Calculated properties

Within DFT (r2SCAN), coesite (O2Si) (C2/c, No. 15) is found to have a largest principal value of the r2SCAN BTE lattice thermal conductivity tensor at 300 K of 11.65 W m-1 K-1.
Within r²SCAN+rVV10, GeTe4Zr (Cmc2_1, No. 36) is found to have a largest principal value of the r2SCAN BTE lattice thermal conductivity tensor at 300 K of 7.41 W m-1 K-1.
CdKLiTe2 (I-4m2, No. 119) (temperature: 300) was studied in r²SCAN+rVV10, where its largest principal value of the r2SCAN BTE lattice thermal conductivity tensor at 300 K equals 1.06 W m-1 K-1, its average lattice thermal conductivity κ_L at 300 K without isotope scattering (Boltzmann transport equation, r2SCAN) equals 0.94 W m-1 K-1, its four-phonon scattering rate of heat-carrying phonons normalized to their total rate at 300 K (Boltzmann equation, r2SCAN functional) equals 20.0 %, its MFP below which phonons contribute 50% of κ_lat at 300 K (r²SCAN, BTE) equals 12.3 nm, its κ_lat along the a axis at 300 K from the phonon Boltzmann equation in r2SCAN equals 1.06 W m-1 K-1 and its r2SCAN lattice thermal conductivity κ_L in the b direction at 300 K from the phonon Boltzmann equation equals 1.06 W m-1 K-1.
Within DFT (r2SCAN), BaO3Zn2 (Immm, No. 71) is found to have a largest principal value of the r2SCAN BTE lattice thermal conductivity tensor at 300 K of 4.30 W m-1 K-1.